| formula | space group | case | functional | remark | result |
|---|---|---|---|---|---|
| gaseous CuCl(NCMe) | - | name: (acetonitrile)chlorocopper | CCSD(T)//ωB97X-D3(BJ) | not checked against measurements | vertical IE 9.09 eV; adiabatic ionisation energy 9.11 eV; adiabatic electron affinity (AEA) 0.39 eV; vertical detachment energy of the anion 1.33 eV |
| the aqueous oxidation of the Si-Si bond of SiH2F-SiH3 (a cluster model of silicon) by HO2⁻ | - | 3 further explicit waters, etchant at 1 mol/L, multistep oxidation | ωB97M-V/SMD//B3LYP-D4 | this method missed its lab check; the change with temperature is unreliable | Gibbs free energy of activation ΔG‡ at 80 °C for the greatest climb from the reactants or any previously reached minimum 33.9 kJ/mol; log10 of the Eyring rate constant per bond (s⁻¹) at 80 °C and 1 M etchant 7.9 |
| SiI2N(C(CH3)(NCH3))(CH3)* → Me-amd* + SiI2* on the Ni/Si-terminated NiSi(111) surface | - | Me-amd: N,N'-dimethylacetamidinate | RPBE//rev-vdW-DF2 | only an estimate, as no saddle converged | activation barrier relative to the adsorbed reactant 0.50 eV |
| CH3C(CH)CH2 on the Si-terminated (110) surface of Mo3Si | - | - | RPBE//rev-vdW-DF2 | the same calculation in rev-vdW-DF2 missed its lab check | formation energy referenced to gas-phase CH4 and H2 4.50 eV |
| supported Co_2 cluster on bare β-phase Mo2N(001) | - | lowest-energy structure lying parallel to the surface | GGA-PBEsol | its magnetic state differs between methods | smallest Co-Co separation within the cluster 2.28 Å; distance to the nearest surface N atom 1.76 Å; qB(cluster) -0.42 e; ms of the cluster (Hirshfeld, net) 1.4 Bohr magnetons; binding energy of the cluster to the surface, relative to the free cluster in the same frozen geometry (positive if bound) 6.90 eV |
| rutile SnO2 | P42/mnm | Al on Sn's site next to a vacancy of O, in its lowest form at each charge | HSE06 hybrid DFT | the supercell may bias an open shell's anisotropy; not checked against measurements | change in defect formation energy at -1.5% volumetric strain under hydrostatic deformation, charge state +2, Fermi level at the VBM -103 meV; change in defect formation energy at +1.5% volumetric strain under hydrostatic deformation, charge state +2, Fermi level at the VBM 80 meV; change in defect formation energy at -2% biaxial strain in the (001) plane for charge state +2, with the Fermi level at the VBM -228 meV; change in defect formation energy at +2% biaxial strain in the (001) plane for charge state +2, with the Fermi level at the VBM 73 meV; strain-induced shift in formation energy for the lowest-energy defect orientation, uniaxial stress along [100], -1% strain, q = +2, EF = E_VBM -26 meV; strain-induced shift in formation energy for the lowest-energy defect orientation, uniaxial stress along [100], +1% strain, q = +2, EF = E_VBM 6 meV |
| InP | F-43m, #216 | antiphase domain boundary on (110), laterally displaced from the ideal geometry, in-plane biaxial strain ε = −2% | LDA on r2SCAN geometries | not checked against measurements | planar fault energy 401 mJ/m² |
| 4H-SiC | - | complex formed by B replacing Si and a C self-interstitial, 4H polytype, charge +1, Cs symmetry, atom: the defect's B, with 3 C as neighbours | r2SCAN meta-GGA | - | Einstein frequency along the stiffest axis (all other atoms fixed) 1069 cm⁻¹; Einstein wavenumber along the intermediate principal axis (all other atoms fixed) 823 cm⁻¹; single-atom vibrational frequency in the softest direction with all other atoms frozen 564 cm⁻¹ |
| gaseous Sc(MeCp)3 | - | - | PBE0-D3(BJ) | - | shortest Sc-C bond length (center to ligand) 2.497 Å; largest Sc-C separation between central Sc and a ligand C 2.649 Å; IAO net atomic charge on the central scandium atom 1.32 e; Q_Bader of the central Sc 1.82 e |
| monoclinic HfO2 | P2_1/c, #14 | As replacing O, most stable geometry for each charge state | HSE06 hybrid DFT | not checked against measurements | lowest eigenvalue of the elastic dipole tensor in charge state +1, with the Fermi level at the VBM (positive for lattice expansion) 6.2 eV; median eigenvalue of Pij for q = +1 and EF = Ev (positive = lattice expansion) 14.3 eV; largest eigenvalue of the defect force-dipole tensor at charge +1, with the Fermi level at the valence band edge (positive when the defect expands the lattice) 22.5 eV |
| amorphous Si3N4 surface with 4.3 NH2 nm⁻² and 4.3 NH nm⁻² | - | reaction N-H* + Ru(EtCp)2 → N-Ru(EtCp)* + EtCpH (Ru(EtCp)2 = bis(ethylcyclopentadienyl)ruthenium) at a full inhibitor layer of butylamine (bound by BuNH2 → C4H11N*; 1.7 per nm²), less one molecule per cell,, surface cell area 1.16 nm², p = 10 Pa | transition-state theory on r2SCAN+rVV10 | not checked against measurements; an unconfirmed saddle; its edge-sharing tetrahedra may be unusually reactive; one patch of a glass that a learned potential made; the slab has a lower form; with estimated vibrations | kB T² d ln k/dT for the reaction from the adsorbed state at 250 °C 2.58 eV; log10 of the prefactor of the reaction from the adsorbed state in s⁻¹ at 250 °C 12.9; log10 of the surface reaction rate constant relative to the adsorbed state, k in s⁻¹, T = 250 °C -11.9; common logarithm of the rate coefficient for the reverse process (per second) at 250 °C 10.8; log10 of the reaction probability at 250 °C -21.1 |
| reaction W(N(CH3)2)* → W(CH3NCH2)* + H* on Si-terminated tetragonal WSi2(112) | - | - | harmonic transition-state theory on r2SCAN+rVV10//rev-vdW-DF2 | the same calculation in rev-vdW-DF2 missed its lab check on barriers; the barrier may be too low, as DFT didn't follow the whole path | log10 of the forward rate constant in s⁻¹ at 200 °C 4.2; log10 of the forward rate constant in s⁻¹ at 300 °C 5.7; log10 of the forward rate constant in s⁻¹ at 400 °C 6.7; common logarithm of the rate constant of the back reaction in s⁻¹ per site, at 300 °C and unit coverages 4.3 |